DFT results

Crystal  Space group  Functional  Remark  Highest phonon wavenumber at q = 0 (without LO–TO splitting) [1/cm]
WCuAl  Imma  PET-OMAD-S (machine-learned potential)  without LO-TO splitting  544
InGaAl4Bi4P2  No. 8  MACE-MPA-0+D3(BJ) (machine-learned potential)  without LO-TO splitting  394
As2SeSBr2  No. 6  rVV10  without LO-TO splitting  290
Li2SnTe3  No. 44  PET-OMAD-S+D3(BJ) (machine-learned potential)  without LO-TO splitting  391